DFT results

Compound	Space group	Functional	Remark	ΔH_mix relative to MgSc3Co2 (P4/mmm) and MgSc3Fe2 (P4/mmm) [meV/atom]
MgSc3FeCo	I4/mmm	optB88-vdW	doubtful: it includes the strain energy of another functional's geometry	-13.54